{"compound": "amorphous InGaZnO_x (In/Ga/Zn molar ratio 2/3/1)", "system": "In atom (bonded to 5 O; 3.81 Å from the defect) at interstitial H (charge +1; as a hydroxyl; nearest metals Ga at 2.3 Å, Zn at 2.5 Å, In at 2.6 Å, Ga at 3.0 Å and In at 3.2 Å)", "method": "DFT-r2SCAN", "remark": "such values missed their lab check, which had only other elements; a learned potential made the glass", "¹¹⁵In NQCC (C_Q) [MHz]": 299, "quadrupolar asymmetry parameter ηQ": 0.63}
{"compound": "amorphous indium zinc oxide with an atomic In:Zn ratio of 2:1", "system": "In atom (with a share of the trapped electrons; neighbours O at 2.18, 2.21, 2.24 and 2.31 Å; nearest metal In at 2.81 Å; 2.14 Å from the defect) at an O vacancy holding one H (charge -1; as H on metal; the missing O was bonded to 3 In and 1 Zn; nearest metals In at 1.9 Å, In at 2.1 Å, In at 2.6 Å, Zn at 2.7 Å and In at 2.9 Å)", "method": "DFT-r2SCAN", "remark": "such values missed their lab check, which had only other elements; a learned potential made the glass; it may ionize in a larger cell; metals trap two of the electrons, and in HSE06 such forms are almost never as stable as charge +1; the sign means little, as η is near 1", "¹¹⁵In NQCC (C_Q) [MHz]": -100, "quadrupolar asymmetry parameter ηQ": 0.97}
{"compound": "amorphous In-Ga oxide (In:Ga = 1:5)", "system": "In atom (bonded to 5 O and 1 H; to 6 O without the defect; 1.96 Å from the defect) at interstitial H (charge -1; as H on metal; nearest metals In at 1.8 Å, In at 2.0 Å, Ga at 2.8 Å, Ga at 2.8 Å and In at 3.2 Å)", "method": "DFT-r2SCAN", "remark": "such values missed their lab check, which had only other elements; a learned potential made the glass; usually not the lowest form at this charge; includes a lasting rearrangement of the glass", "¹¹⁵In NQCC (C_Q) [MHz]": 263, "quadrupolar asymmetry parameter ηQ": 0.28}
{"compound": "amorphous indium zinc oxide with an atomic In:Zn ratio of 1:3", "system": "In atom (bonded to 5 O; to 6 O without the defect; 2.34 Å from the defect) at an O vacancy holding one H (charge -1; as H on metal; the missing O was bonded to 2 In and 2 Zn; nearest metals Zn at 2.1 Å, In at 2.2 Å, In at 2.3 Å, Zn at 2.8 Å and Zn at 3.0 Å)", "method": "HSE06 on r²SCAN geometries", "remark": "such values missed their lab check, which had only other elements; a learned potential made the glass; it may ionize in a larger cell; metals trap two of the electrons, and in HSE06 such forms are almost never as stable as charge +1", "¹¹⁵In NQCC (C_Q) [MHz]": 271}
{"compound": "amorphous In-Ga-Zn oxide (In:Ga:Zn = 3:2:1)", "system": "In atom (bonded to 5 O; to 6 O without the defect; 3.81 Å from the defect) at interstitial H (charge -1; as a hydroxyl; nearest metals Ga at 2.3 Å, Zn at 2.6 Å, In at 2.7 Å, Ga at 2.7 Å and Ga at 3.0 Å)", "method": "DFT-r2SCAN", "remark": "such values missed their lab check, which had only other elements; a learned potential made the glass; it may ionize in a larger cell; metals trap two of the electrons, and in HSE06 such forms are almost never as stable as charge +1", "¹¹⁵In NQCC (C_Q) [MHz]": 131, "quadrupolar asymmetry parameter ηQ": 0.76}
{"compound": "amorphous In-Ga oxide (In:Ga = 2:1)", "system": "In atom (bonded to 6 O at 2.00 to 2.56 Å), defect-free, quenched sample 8", "method": "LAK on r²SCAN geometries", "remark": "such values missed their lab check, which had only other elements; a learned potential made the glass", "¹¹⁵In NQCC (C_Q) [MHz]": -280}
{"compound": "amorphous InGaZnO_x (In/Ga/Zn molar ratio 3/1/1)", "system": "In atom (bonded to 6 O; 3.85 Å from the defect) at an O vacancy holding one H (charge -1; as H on metal; the missing O was bonded to 2 In and 2 Zn; nearest metals Zn at 1.8 Å, Zn at 1.9 Å, In at 2.1 Å, In at 2.6 Å and Zn at 3.7 Å)", "method": "LAK on r²SCAN geometries", "remark": "such values missed their lab check, which had only other elements; a learned potential made the glass; it may ionize in a larger cell; metals trap two of the electrons, and in HSE06 such forms are almost never as stable as charge +1", "¹¹⁵In NQCC (C_Q) [MHz]": 125}
{"compound": "amorphous In-Ga oxide (In:Ga = 1:1)", "system": "In atom (bonded to 5 O; 3.78 Å from the defect) at an O vacancy holding one H (charge +1; as H on metal; the missing O was bonded to 3 Ga; nearest metals Ga at 1.7 Å, Ga at 2.0 Å, Ga at 2.3 Å, Ga at 3.3 Å and In at 3.5 Å)", "method": "LAK on r²SCAN geometries", "remark": "such values missed their lab check, which had only other elements; a learned potential made the glass", "¹¹⁵In NQCC (C_Q) [MHz]": -157}
{"compound": "amorphous InGaZnO_x (In/Ga/Zn molar ratio 1/1/4)", "system": "In atom (bonded to 7 O; to 6 O without the defect; 2.64 Å from the defect) at interstitial H (charge -1; as a hydroxyl; nearest metals Zn at 2.5 Å, In at 2.6 Å, Zn at 2.9 Å, In at 2.9 Å and Zn at 3.4 Å)", "method": "HSE06 on r²SCAN geometries", "remark": "such values missed their lab check, which had only other elements; a learned potential made the glass; metals trap two of the electrons, and in HSE06 such forms are almost never as stable as charge +1; includes a lasting rearrangement of the glass", "¹¹⁵In NQCC (C_Q) [MHz]": 140}
{"compound": "amorphous indium zinc oxide with an atomic In:Zn ratio of 1:1", "system": "In atom (bonded to 5 O; 3.91 Å from the defect) at an O vacancy with one H 2.0 Å away (charge -1; as H on metal; the missing O was bonded to 1 In and 3 Zn; the metals nearest to the vacant site are In at 1.6 Å, Zn at 1.9 Å, Zn at 2.1 Å, Zn at 2.6 Å and Zn at 3.3 Å)", "method": "HSE06 on r²SCAN geometries", "remark": "such values missed their lab check, which had only other elements; a learned potential made the glass; it may ionize in a larger cell; metals trap two of the electrons, and in HSE06 such forms are almost never as stable as charge +1", "¹¹⁵In NQCC (C_Q) [MHz]": -257}
{"compound": "amorphous InGaZnO_x (In/Ga/Zn molar ratio 1/1/2)", "system": "In atom (bonded to 6 O at 2.10 to 2.54 Å), defect-free, melt-quenched sample 7", "method": "r²SCAN with semicore states", "remark": "such values missed their lab check, which had only other elements; a learned potential made the glass", "¹¹⁵In NQCC (C_Q) [MHz]": -261}
{"compound": "In2O3 (amorphous)", "system": "In atom (bonded to 6 O; 3.08 Å from the defect) at an O vacancy (charge +2; the missing O was bonded to 4 In; nearest metals In at 2.4 Å, In at 2.4 Å, In at 2.4 Å, In at 2.5 Å and In at 3.1 Å)", "method": "DFT-r2SCAN", "remark": "such values missed their lab check, which had only other elements; a learned potential made the glass; the sign means little, as η is near 1", "¹¹⁵In NQCC (C_Q) [MHz]": 149, "quadrupolar asymmetry parameter ηQ": 0.94}